First-principles data

When a C atom (in C2F3O2; bonded to 3 F and C) of the adsorbed product of the step OH* + CF3COOH → O2CCF3* + H2O on am-SiO2 with a surface OH concentration of 4.1 per nm² (coverage 0.69 per nm²) is calculated with r2SCAN ΔSCF on r2SCAN+rVV10 geometries (remark: not checked against measurements; one small patch, and a learned potential made the glass; the surface is metastable, as it has a lower form; the product may have lower forms), the core-level C 1s binding-energy shift (relative to C bonded to 3 F and C in gaseous CF3COOH) is -0.64 eV, the initial-state part of the C 1s shift (relative to C bonded to 3 F and C in gaseous CF3COOH) is 0.10 eV and the final-state (screening) part of the C 1s shift (relative to C bonded to 3 F and C in gaseous CF3COOH) is -0.74 eV.
We ran RPBE ΔSCF on r2SCAN+rVV10 geometries on a C atom (in C11H24HfN3, which has no bond to the surface; bonded to 3 H and N; 3.9 Å above the adsorbate-free surface's top heavy atom) of reacted HfCp(NMe2)3 (turned into C11H24HfN3 (with H from the slab, with no bond to the surface)) on Ru(0001), with a full layer of H in fcc hollows (coverage 0.99 per nm²) (remark: not checked against measurements; other products may be lower; the hole is probably overscreened in this small cell; a charge-transfer final state, so the main line may lie higher) and found that its core-level C 1s binding-energy shift (relative to C bonded to 3 H and N in gaseous HfCp(NMe2)3, after adding the adsorbate-free surface's work function) is 0.55 eV.